According to HSE06, the point defect $\mathrm{Er_{Hf}}$ in ordered Hf$_{0.5}$Zr$_{0.5}$O$_2$ (space group P2$_1$) (ordered phase of the alloy) has a distance from the Er atom to its nearest neighbour, O (charge +1) of 2.10 Å, a displacement of the Er atom from the lattice site (charge +1) of 0.25 Å, a distance from the Er atom to its nearest neighbour, O (charge -1) of 2.16 Å and a displacement of the Er atom from the lattice site (charge -1) of 0.04 Å.